Task: estimate the DFT (r2SCAN) result for Ca$_5$Ge$_2$P$_6$ [Pbam, orthorhombic] (temp. 600 K).
Answer: κ$_{ph}$ ∥ a 1.6 W/m·K, lattice thermal conductivity along [010] 1.1 W/m·K and κ$_L$,c 2.7 W/m·K

Q: What does DFT (r2SCAN) give for GaGeO3 [P-31m] (at 300 K)?
A: The κ$_{ph}$ ∥ a is 30 W/m·K, the lattice thermal conductivity along [010] is 30 W/m·K and the κ$_L$,c is 20 W/m·K.